{"compound": "adsorbate-free Cu(100)", "system": "surface Cu atom (bonded to 8 Cu, and to O of the adsorbate; 0.1 Å above the adsorbate-free surface's top heavy atom; one of 2 alike) beside intact adsorbed acetylacetone (enol), adsorbed at an areal density of 0.99/nm²", "method": "PBEsol ΔSCF on r²SCAN+rVV10 geometries", "remark": "its lab check passed, but had no case like this", "core-level Cu 2p3/2 binding energy (from the Fermi level, calibrated to one measured line) [eV]": 932.38, "core-level Cu 2p3/2 binding-energy shift (relative to the substrate's own line) [eV]": -0.43}